DFT results

- 4H-SiC crystal grown in hydrogen (10^−1 bar, 2200 °C, anion share 1) with Al incorporated at 10^17.5 cm⁻³ and then heat-treated at 1200 °C: VASP (PBEsol) (remark: hydrogen from H2 or its compound with the anion, whichever gives it the lower chemical potential) log10 of the holes per cm³ 17.09, log10 of the compensating charge per cm³ 14.93, supersaturation -2.08 eV